Computed values

Calculations on Ce-doped antipolar orthorhombic Pbca HfO2 with 6.25% of the cation sites occupied by Ce (clamped to the polar phase's (111) plane at +2% biaxial strain, in its own lowest orientation, one quasi-random Hf30Ce2O64 cell) with r²SCAN+rVV10 yield an effective coordination number around Ce of 6.8, a mean bond distance of Ce to its bonded neighbours of 2.281 Å, an effective coordination number around Hf of 6.8, a mean bond distance of Hf to its bonded neighbours of 2.151 Å, an effective coordination number around O of 3.4 and a mean bond distance of O to its bonded neighbours of 2.155 Å.
Calculations on cerium-doped tetragonal-phase ZrO2 (P42/nmc), doping level 12.5% of cation sites (clamped to the polar phase's (001) plane at +2% biaxial strain, in its own lowest orientation, one quasi-random Zr28Ce4O64 cell) with r²SCAN+rVV10 (remark: the tetragonal cell is distorted, and is tetragonal only on average) yield an effective coordination number around Ce of 6.6, a mean bond distance of Ce to its bonded neighbours of 2.266 Å, an effective coordination number around Zr of 6.4, a mean bond distance of Zr to its bonded neighbours of 2.140 Å, an effective coordination number around O of 3.3 and a mean bond distance of O to its bonded neighbours of 2.154 Å.
Calculations on Ce-doped antipolar orthorhombic Pbca ZrO2 with 6.25% of the cation sites occupied by Ce (clamped to the polar phase's (111) plane at 0% biaxial strain, in its own lowest orientation, one quasi-random Zr30Ce2O64 cell) with r²SCAN+rVV10 yield an effective coordination number around Ce of 6.8, a mean bond distance of Ce to its bonded neighbours of 2.267 Å, an effective coordination number around Zr of 6.8, a mean bond distance of Zr to its bonded neighbours of 2.154 Å, an effective coordination number around O of 3.4 and a mean bond distance of O to its bonded neighbours of 2.157 Å.
Calculations on Pbcn-phase Hf0.5Zr0.5O2 with Ce substituting 6.25% of the cations (clamped to the polar phase's (001) plane at -3% biaxial strain, in its own lowest orientation, one quasi-random Hf15Zr15Ce2O64 cell) with r²SCAN+rVV10 yield an effective coordination number around Ce of 5.8, a mean bond distance of Ce to its bonded neighbours of 2.219 Å, an effective coordination number around Hf of 5.8, a mean bond distance of Hf to its bonded neighbours of 2.071 Å, an effective coordination number around Zr of 5.7 and a mean bond distance of Zr to its bonded neighbours of 2.081 Å.
Calculations on antipolar orthorhombic (Pbca) HfO2 with Ce on 12.5% of the cation sites, with the dopants filling adjacent cation planes in turn, normal to the polar phase's c axis (stress-free, Hf28Ce4O64 cell) with r²SCAN+rVV10 yield an effective coordination number around Ce of 6.8, a mean bond distance of Ce to its bonded neighbours of 2.266 Å, an effective coordination number around Hf of 6.8, a mean bond distance of Hf to its bonded neighbours of 2.139 Å, an effective coordination number around O of 3.4 and a mean bond distance of O to its bonded neighbours of 2.148 Å.